Calculated properties

According to r²SCAN with semicore states, a Zn atom (bonded to 4 O at 1.90 to 2.16 Å) in amorphous In-Zn mixed oxide with a molar In-to-Zn ratio of 1:5 (defect-free, quenched sample 3) (remark: such values missed their lab check; a learned potential made the glass) has a QCC C_Q for Zn-67 of 26.4 MHz. According to LAK on r²SCAN geometries, a Zn atom (bonded to 4 O; 3.90 Å from the defect) at an O vacancy (charge +2; the missing O was bonded to 2 Ga and 1 Zn; nearest metals Zn at 1.5 Å, Ga at 2.1 Å, Ga at 2.9 Å, Zn at 3.1 Å and Ga at 3.3 Å) in amorphous Ga-Zn mixed oxide with a molar Ga-to-Zn ratio of 1:1 (remark: such values missed their lab check; a learned potential made the glass; includes a lasting rearrangement of the glass) has a QCC C_Q for Zn-67 of 37.1 MHz. At the HSE06 on r²SCAN geometries level, a Zn atom (with a share of the trapped electrons; neighbours O at 2.00, 2.01 and 2.03 Å; nearest metal Zn at 2.53 Å; 4.54 Å from the defect) at interstitial H (charge -1; as a hydroxyl; nearest metals Zn at 2.4 Å, Ga at 2.6 Å, Zn at 2.6 Å, Ga at 2.6 Å and Zn at 3.0 Å) in amorphous Ga-Zn oxide (Ga:Zn = 1:2) (remark: such values missed their lab check; a learned potential made the glass; metals trap two of the electrons, and in HSE06 such forms are almost never as stable as charge +1) shows a QCC C_Q for Zn-67 of 13.7 MHz and an electric-field-gradient (EFG) asymmetry η of 0.82. According to r2SCAN meta-GGA, a Zn atom (bonded to 4 O; 3.36 Å from the defect) at an O vacancy (charge 0; the missing O was bonded to 1 Ga and 3 Zn; nearest metals Zn at 1.5 Å, Zn at 1.6 Å, Zn at 1.6 Å, Ga at 2.6 Å and Zn at 3.2 Å) in amorphous Ga-Zn mixed oxide with a molar Ga-to-Zn ratio of 1:5 (remark: such values missed their lab check; a learned potential made the glass) has a QCC C_Q for Zn-67 of 20.1 MHz and an electric-field-gradient (EFG) asymmetry η of 0.84. According to r²SCAN with semicore states, a Zn atom (bonded to 4 O at 1.94 to 2.05 Å) in amorphous In-Zn mixed oxide with a molar In-to-Zn ratio of 1:2 (defect-free, quenched sample 4) (remark: such values missed their lab check; a learned potential made the glass) has a QCC C_Q for Zn-67 of 13.5 MHz. According to LAK on r²SCAN geometries, a Zn atom (with a share of the trapped electrons; neighbours O at 2.03, 2.04 and 2.07 Å; nearest metal In at 2.64 Å; 5.49 Å from the defect) at interstitial H (charge -1; as a hydroxyl; nearest metals Ga at 2.6 Å, Ga at 2.7 Å, In at 2.9 Å, Ga at 3.0 Å and Ga at 3.4 Å) in amorphous InGaZnO4 (a-InGaZnO4) (remark: such values missed their lab check; a learned potential made the glass; metals trap two of the electrons, and in HSE06 such forms are almost never as stable as charge +1; includes a lasting rearrangement of the glass) has a QCC C_Q for Zn-67 of 20.6 MHz and an electric-field-gradient (EFG) asymmetry η of 0.47. According to r²SCAN with semicore states, a Zn atom (bonded to 5 O at 1.91 to 2.36 Å) in amorphous In-Zn mixed oxide with a molar In-to-Zn ratio of 2:1 (defect-free, quenched sample 8) (remark: such values missed their lab check; a learned potential made the glass) has a QCC C_Q for Zn-67 of -23.7 MHz. According to HSE06 on r²SCAN geometries, a Zn atom (bonded to 5 O; 3.71 Å from the defect) at an O vacancy with one H 2.9 Å away (charge -1; as H on metal; the missing O was bonded to 1 Ga and 2 Zn; the metals nearest to the vacant site are Ga at 1.5 Å, Zn at 1.7 Å, Zn at 1.8 Å, Zn at 2.7 Å and Ga at 3.3 Å) in amorphous In-Ga-Zn-O (In:Ga:Zn = 1:3:6) (remark: such values missed their lab check; a learned potential made the glass; metals trap two of the electrons, and in HSE06 such forms are almost never as stable as charge +1) has a QCC C_Q for Zn-67 of -6.2 MHz. According to LAK on r²SCAN geometries, a Zn atom (bonded to 4 O; 2.79 Å from the defect) at interstitial H (charge +1; as a hydroxyl; nearest metals Zn at 2.3 Å, Zn at 2.4 Å, Zn at 2.5 Å, Zn at 2.8 Å and In at 3.3 Å) in amorphous In-Zn mixed oxide with a molar In-to-Zn ratio of 1:3 (remark: such values missed their lab check; a learned potential made the glass; includes a lasting rearrangement of the glass; the sign means little, as η is near 1) has a QCC C_Q for Zn-67 of 25.5 MHz.